At the LDA on r2SCAN+rVV10 geometries level, a free-standing (001) film of 6 cation layers cut from monoclinic (P21/c) ZrO2 (2×1 cell, bare, doped with 1 La for Zr and 1 F for O per 54 Å² cell, dopants in the outermost cation layer) (remark: the same calculation in r2SCAN+rVV10 missed its lab check) shows a seg. energy w.r.t. mid-film (negative means favorable) of -1.542 eV per La.